Calculated properties

amorphous InGaZnO4 of low density (5.53 g/cm³), Ga atom (neighbours O at 1.80, 1.84 and 1.87 Å; H at 1.72 Å; nearest metal In at 3.15 Å; 1.72 Å from the defect) at an O vacancy holding one H (charge -1; as H on metal; the missing O was bonded to 2 In, 1 Ga and 1 Zn; nearest metals Zn at 1.9 Å, Ga at 2.0 Å, In at 2.6 Å, In at 2.8 Å and Ga at 3.2 Å) / r²SCAN (remark: not checked against measurements; a learned potential made the glass; metals trap two of the electrons, and in HSE06 such forms are almost never as stable as charge +1; without the cell's charged background, about 0.2 eV higher per unit of positive charge; with the core hole its sign may differ) / initial-state Ga 1s core-level shift (CLS) from the mean Ga binding energy in the defect-free film 0.51 eV / Ga 1s BE shift (initial state only, same atom, defective minus pristine) 0.24 eV